Si, substitutional platinum atom paired with carbon at an interstitial site (Pt(Si)–C(i)), charge +1, Cs symmetry, local vibrational mode: the 2nd highest of 2
functional: r2SCAN meta-GGA
harmonic wavenumber: 696 cm-1
harmonic wavenumber (64-site cell, one k-point): 690 cm-1
harmonic wavenumber (¹³C in place of ¹²C at the defect's C): 677 cm-1

α-Al2O3(0001) (hydroxylated, bridging OH: 15.3 nm⁻²), band of the rock of CH3 bonded to Si (the 3rd highest in wavenumber of 3 such; one mode per cell) at the reacting site after the step O-H* + SiMe3Cl → O-SiMe3* + HCl, cell area 1.4 nm²
functional: HSE06-D3(BJ)
remark: such values missed their lab check in r2SCAN+rVV10; the product may have lower forms
harmonic wavenumber: 675 cm-1

β-Si3N4(0001) functionalized with NH2 at 6.0/nm² and NH at 6.0/nm², band of the antisymmetric N-H stretch of hydrogen-bonded NH2 bonded to Si (one mode per cell) at the reacting site before the step N-MoF5* + N2H4 → N-MoF4(NHNH2)* + HF (earlier: MoF6 binds at N-H and loses F as HF; one surface proton had also moved), cell area 1.5 nm²
functional: r2SCAN+rVV10
remark: such values missed their lab check in r2SCAN+rVV10
harmonic wavenumber: 3575 cm-1
harmonic wavenumber with D in place of H: 2634 cm-1

α-cristobalite SiO2(101) with 4.9 NH2 per nm², band of the N-H stretch of NH2 bonded to Hf and Si (the higher in wavenumber of 2 such; one mode per cell) at the reacting site after the step N-H* + HfCl4 → N-HfCl3* + HCl, 1.6 nm² cell
functional: rev-vdW-DF2
remark: such values missed their lab check in r2SCAN+rVV10; one of several forms of this termination; the product may have lower forms
harmonic wavenumber: 3410 cm-1

ferroelectric orthorhombic HfO2, nitrogen atom occupying an oxygen lattice site paired with hydrogen at an interstitial site (N(O)–H(i)), charge 0, at a 3-fold site of O, C1 symmetry, local vibrational mode: the 2nd highest of 3, a bend or wag of H across its bond to N
functional: HSE06 at r2SCAN's lattice
harmonic wavenumber: 958 cm-1

ZnGaInO4 (P2/m), aluminum atom occupying a gallium lattice site paired with a native oxygen interstitial (Al(Ga)–O(i)), Ga and Zn ordered in rows, charge 0, Cs symmetry, local vibrational mode: the highest of 2, mainly a stretch of O-O
functional: HSE06 at r2SCAN's lattice
remark: its lab check passed, but had no case like this
harmonic wavenumber: 1078 cm-1

4H-SiC (P63mc), interstitial C next to interstitial O, 4H polytype, charge 0, C1 symmetry, local vibrational mode: the 2nd highest of 6
functional: RPBE at r2SCAN's lattice
harmonic wavenumber: 1060 cm-1

AlN(10-10), with one NH2 on each top Al and one H on each top N, loss peak (mostly the scissor of NH2 bonded to Al) in the infrared difference spectrum (after less before, reacting groups only, field normal to the surface, 20 cm-1 line width) of the step N-H* + Hf(NEtMe)4 → N-Hf(NEtMe)3* + HNEtMe, 0.9 nm² cell
functional: r2SCAN+rVV10
remark: noisy force constants; the product may have lower forms
harmonic wavenumber: 1559 cm-1

Ge(100)-(2×1) with coadsorbed OH and H (one pair per dimer, all OH along one edge of the dimer row), band of the rock of CH3 bonded to N (the 3rd highest in wavenumber of 3 such; 6 modes per cell) at the reacting site after the step O-H* + Hf(NMe2)4 → O-Hf(NMe2)3* + HNMe2, cell area 1.3 nm²
functional: rev-vdW-DF2
remark: the product may have lower forms
harmonic wavenumber (intensity-weighted mean): 1047 cm-1